formula; symmetry; method; result
Ba7Fe6S14; C2/c; r²SCAN+rVV10; "electron occupation of the 5p subshell per barium atom 6.0; occupied Ba 5p band centre relative to the VBM -12.79 eV; electron occupation of the 3d subshell per iron atom 6.4; occupied Fe 3d band centre relative to the VBM -3.25 eV; electron occupation of the 3p subshell per sulfur atom 5.2; occupied S 3p band centre relative to the VBM -2.69 eV"
Cs2KCrCl6; Fm-3m; r²SCAN+U+rVV10; "avg. Bader vol. (Cs) 38.6 Å^3; avg. Bader vol. (K) 18.8 Å^3; avg. Bader vol. (Cr) 9.0 Å^3; avg. Bader vol. (Cl) 31.7 Å^3"
GdCrCl6; C2; r²SCAN+U+rVV10; "⟨q_Bader⟩(Gd) 2.10 e; ⟨q_Bader⟩(Cr) 1.66 e; ⟨q_Bader⟩(Cl) -0.63 e"
LiSiH6I; P1; r²SCAN+rVV10; cell volume per atom 16.5 Å3/atom
Zr2Cr4Ni3C3; C2/c; r2SCAN; "electric field gradient Vzz at Zr 3.62 ×10²¹ V/m²; electric field gradient asymmetry η at the zirconium nucleus 0.62; Zr quadrupolar coupling constant CQ (absolute value) 15.4 MHz; highest-frequency Zr NQR line 4.34 MHz"
Y5Tl4In; P4/mmm; r2SCAN; "worst-axis ρ0λ 31.2 ×10⁻¹⁶ Ω m²; degree of transport spin polarisation 0.0 %"
Zr5Si4; P63/mcm; r2SCAN; "plasma frequency ωp 3.13 eV; rms band velocity at the Fermi level 4.16 ×10⁵ m/s; product of electrical resistivity ρ and carrier mean free path λ 21.9 ×10⁻¹⁶ Ω m²; ħω_p,min 2.31 eV; highest plasma frequency ωp in any direction 4.34 eV; product of bulk resistivity and mean free path (ρ0λ) along the optimal axis 12.7 ×10⁻¹⁶ Ω m²"
Pb2YTaO6; C2/m; HSE06; theoretical electronic band gap 3.06 eV